DFT results

OH-terminated amorphous SiO₂ (4.1 OH nm⁻²), reaction O-H* + Ru(acac)2(CO)2 → O-Ru(acac)(CO)2* + Hacac (Ru(acac)2(CO)2 = bis(acetylacetonato)dicarbonylruthenium), at a gas pressure of 10 Pa, in a 1.45 nm² simulation cell; transition-state theory on HSE06-D3(BJ)//r²SCAN+rVV10 (remark: not checked against measurements; one patch of a glass that a learned potential made; the slab has a lower form); EA (Arrhenius) for volatile product desorption at 250 °C 1.69 eV; log10(k_des/s⁻¹) of the gaseous product at 250 °C 2.6